DFT results

the reaction SiH* → H* + Si* on Mo(110) precovered with 10.7 O per nm², 1.12 nm² cell by r2SCAN+rVV10//rev-vdW-DF2 (remark: not checked against measurements; the layer rearranges into a lower form than its reference; the layer has a lower arrangement that the search missed) -> reaction energy with each species adsorbed separately 0.12 eV
bond scission of adsorbed Ta(CH2)(CH3) that gives Ta(CH3)* and CH2* on the Si-terminated (10-12) surface of TaSi2 by RPBE//rev-vdW-DF2 (remark: this method puts whole depositions too far uphill; the surface itself rearranges) -> reaction energy with each species adsorbed separately 0.09 eV
SiClN(CH3)2* decomposition to N(CH3)2* + SiCl* on an Si-terminated MnP-type RhSi(011) slab with axes labelled so that b < a < c by optB88-vdW//rev-vdW-DF2 (remark: not checked against measurements) -> reaction energy with each species adsorbed separately 0.58 eV
elementary step CO* -> C* + O* on the W(110) surface by rev-vdW-DF2 (remark: not checked against measurements) -> reaction energy with each species adsorbed separately -1.85 eV
OH-terminated amorphous SiO2 (4.1 OH nm⁻²), reaction Ru(tmm)(CO)3 → Ru(tmm)(CO)2* + CO (Ru(tmm)(CO)3 = tricarbonyl(trimethylenemethane)ruthenium) at a full inhibitor layer of 1,3-dimethylimidazol-2-ylidene (bound by IMe + H* → C5H9N2*; 0.7 per nm²), surface cell area 1.45 nm² by r2SCAN+rVV10 (remark: not checked against measurements; one patch of a glass that a learned potential made; the slab has a lower form) -> adsorbed-product state energy with respect to the isolated reactants 0.33 eV, energy of the separated products relative to the separated reactants 0.53 eV
the reaction CH3C(CH)(CH3)NH2* → CH3C(C)(CH3)NH2* + H* on Ru(0001) by rev-vdW-DF2 (remark: not checked against measurements) -> reaction energy with each species adsorbed separately -0.56 eV
Si(111) with one H on each top Si atom, etch step (*Si)SiH(OH)2 + H(g) → *Si• + SiH2(OH)2(g) (H• breaking the last Si-Si back bond), 1.15 nm² supercell by HSE06-D3(BJ)//r2SCAN+rVV10 (remark: not checked against measurements) -> net reaction energy including product desorption, relative to the separated reactants -0.80 eV, energy of reaction from the isolated reactants to the adsorbed products, without desorption -1.18 eV, energy of the desorbed gaseous product relative to its adsorbed state 0.38 eV
the reaction Si(CH3)(OC(CF3)(CHC(CF3)(O)))* → SiOC(CF3)(CHC(CF3)(O))* + CH3* on Ir(111) by RPBE//rev-vdW-DF2 (remark: not checked against measurements) -> reaction energy with each species adsorbed separately 0.71 eV
transformation of surface-bound Ta(NH3)Cl4 into surface-bound Ta(HCl)(NH2)Cl3 on the nitrogen-terminated (10-11) face of epsilon-TaN by optB88-vdW//rev-vdW-DF2 (remark: this method puts whole depositions too far uphill) -> reaction energy with each species adsorbed separately 0.96 eV
dissociation of adsorbed CHCHCHO into adsorbed CHCHCH and O on Cu(111) by RPBE//rev-vdW-DF2 (remark: not checked against measurements) -> reaction energy with each species adsorbed separately 0.99 eV
reaction CH2C(O)CHCCHCH* + O* → CH2C(O)CHCCHC* + OH* on the Rh(111) surface by rev-vdW-DF2 (remark: not checked against measurements) -> reaction energy with each species adsorbed separately 0.32 eV
the reaction CHCC* → CH* + C2* on Si-terminated C49-TiSi2(021) (axes a < c < b) by RPBE//rev-vdW-DF2 (remark: not checked against measurements) -> reaction energy with each species adsorbed separately 0.09 eV
Si0.5Ge0.5(100)-(2×1), with one Cl on each dimer atom, etch step (*Ge)(*GeCl)(*Si)SiCl + H(g) → (*Ge)(*Si)SiHCl + *GeCl• (H• breaking the Si-Ge dimer bond, from the Si side), 1.22 nm² cell by HSE06-D3(BJ)//r2SCAN+rVV10 with a ωB97M-V cluster correction (remark: not checked against measurements; one random arrangement of the alloy) -> reaction energy from the separated reactants to the product -1.39 eV
clean strained-Si (001) surface (2×1, −3.0% in-plane strain), reaction Te (adatom) + Si (top layer) → Te (top layer) + Si (adatom) (an adatom's exchange into the top layer), 2.22 nm² supercell by r2SCAN+rVV10 (remark: not checked against measurements) -> reaction energy (negative = exothermic) 1.01 eV, E_rxn to the product, at the best site located 0.38 eV
the reaction H2O* + Cl* → HCl* + OH* on Si-terminated hexagonal MoSi2(10-11) by RPBE//rev-vdW-DF2 (remark: not checked against measurements) -> reaction energy with each species adsorbed separately 0.18 eV
O-terminated TiN(111) with 1 ML O on the sites of the next N layer and H on 1/3 of the O atoms, reaction Ru(tmm)(CO)3 → Ru(tmm)(CO)2* + CO (Ru(tmm)(CO)3 = tricarbonyl(trimethylenemethane)ruthenium) at a full inhibitor layer of trimethoxy(propyl)silane (bound by Si(nPr)(OMe)3 + H* → SiC5H13O2* + CH4O; 1.8 per nm²), surface cell area 1.62 nm² by r2SCAN+rVV10 (remark: not checked against measurements; the separated products may be too high) -> energy of the separated products relative to the separated reactants 1.42 eV